| compound | symmetry | functional | remark | result | measured |
|---|---|---|---|---|---|
| Mn2PtS6 | C2/m | HSE06 hybrid DFT | - | electronic permittivity 12.5; refractive index 3.53; birefringence 1.627; reflectance below the gap 0.312; electronic polarisability 32.5 Å³ per formula unit | - |
| α-aluminium trifluoride | - | r2SCAN meta-GGA | - | electronic permittivity 1.93; ionic permittivity 2.83; refractive index 1.39; birefringence 0.001; reflectance below the gap 0.026; electronic polarisability 2.42 Å³ per formula unit | refractive index 1.38 (at 589 nm) |
| Zn3BeSe4 | #215 | r2SCAN meta-GGA | - | electronic permittivity 6.17; ionic permittivity 2.88; refractive index 2.48; birefringence 0.000; reflectance below the gap 0.181; electronic polarisability 25.7 Å³ per formula unit | - |
| BaSm2CoO5 | #71 | r2SCAN+U and HSE06 | has imaginary modes | electronic permittivity 4.20; refractive index 2.05; birefringence 0.025; reflectance below the gap 0.118; electronic polarisability 16.1 Å³ per formula unit; highest polar longitudinal frequency 781 cm-1 | - |